Simulation summary

When MgBi2 in I4122 is calculated with r²SCAN+rVV10, the volume per atom is 33 Å^3/atom.

When the (120) surface of BrH in Pnma, no. 62 is calculated with r²SCAN+D4, the surface energy per unit area is 0.1 J/m².

We ran r²SCAN+rVV10 on Rb5CuAs2 in P63/mmc (remark: without LO-TO splitting) and found that its highest phonon wavenumber at q = 0 (without LO–TO splitting) is 279 1/cm.

When SrCdZnSb₂ (strontium cadmium zinc antimonide) in P3m1, no. 156 is calculated with r²SCAN with the gap of HSE06, with independent particles, the 365 nm k value of the film is 2.87 and the Re(ñ) of the film at 365 nm is 3.89.

When Cu3Hg2Ga3Ge4Te16 in P-4 is calculated with r²SCAN, the net spin moment is 0.0 μB/atom.

When AsLaMgO in P4/nmm, no. 129 is calculated with r²SCAN, the B0 is 68 GPa.

When KTl3Mn2Sn2Te8 in P222 is calculated with r²SCAN+rVV10, the ρ is 6.50 g/cm^3, the energy relative to competing phases is -1 meV atom⁻¹ and the cohesive energy per atom is 3.11 eV/atom.

We ran GGA-PBEsol on the Li-Zn compound LiZn₃ in R32, no. 155 and found that its 300 K nanowire resistivity for a square cross section 8 nm on a side is 18.2 uOhm cm.